Simulation summary

Compound; Symmetry; System; Method; Remark; Result
orthorhombic MoW2 (010); Cmmm, no. 65; film thickness 9.5 Å; r2SCAN meta-GGA; -; average DOS within approximately ±0.2 eV of the Fermi level 0.951 states/eV per atom
hexagonal HgSn3 (0001); P6_3/mmc, no. 194; film thickness 8.2 Å; DFT (PBEsol); doubtful; average DOS within approximately ±0.2 eV of the Fermi level 0.552 states/eV per atom
tetragonal Au; I4/mmm, no. 139; -; DFT (PBEsol); -; "average DOS within approximately ±0.2 eV of the Fermi level 0.287 states/eV per atom; avg. Fermi velocity vF 13.65 10⁵ m/s"
InPbTe2; P4/mmm; (110) surface, 12.6 Å film; DFT-LDA; doubtful; average DOS within approximately ±0.2 eV of the Fermi level 0.350 states/eV per atom
tetragonal CN4Zr5 (110); I4/mmm, no. 139; film thickness 4.6 Å; DFT (PBE); -; average DOS within approximately ±0.2 eV of the Fermi level 0.503 states/eV per atom
orthorhombic CoH3Zr; Cmcm, no. 63; -; DFT (PBE); -; "average DOS within approximately ±0.2 eV of the Fermi level 0.375 states/eV per atom; spin polarisation of the electronic states near the Fermi level 2.19 %; maximum local spin moment 0.631 Bohr magnetons"
orthorhombic TiW (010); Cmmm, no. 65; film thickness 4.5 Å; r2SCAN+rVV10; -; average DOS within approximately ±0.2 eV of the Fermi level 1.587 states/eV per atom
monoclinic RhRu; C2/m, no. 12; -; DFT (PBEsol); -; "average DOS within approximately ±0.2 eV of the Fermi level 1.184 states/eV per atom; avg. Fermi velocity vF 4.948 10⁵ m/s"
ThOs2Si2; I4/mmm; -; r2SCAN meta-GGA; -; average DOS within approximately ±0.2 eV of the Fermi level 0.482 states/eV per atom
cubic K (111); Im-3m, no. 229; film thickness 21.4 Å; RPBE; -; average DOS within approximately ±0.2 eV of the Fermi level 0.869 states/eV per atom
Pt; -; (111) slab, thickness ~9 Å, Ru replacing the outermost Pt atoms; DFT (PBEsol); -; average DOS within approximately ±0.2 eV of the Fermi level 1.618 states/eV per atom
Cr; -; (001) film, about 10 Å thick, with Mn for the outermost Cr; DFT (PBEsol); doubtful; "average DOS within approximately ±0.2 eV of the Fermi level 0.636 states/eV per atom; spin polarisation of the electronic states near the Fermi level 1.56 %; maximum local spin moment 3.165 Bohr magnetons"